| compound | symmetry | system | method | remark | result |
|---|---|---|---|---|---|
| ferroelectric orthorhombic hafnia | - | defect pair of a Sc-on-Hf substitution and a La-on-Hf substitution | HSE06 | - | metastable transition level above valence band (-1/-2) 1.15 eV; metastable transition level below conduction band (-1/-2) 4.94 eV |
| α-Al2O3 | R-3c | Ca on Al's site next to Ga on Al's site | r2SCAN | some electrons of Ca_Al–Ga_Al(-3) may be the host's own | metastable transition level above valence band (-2/-3) 6.71 eV |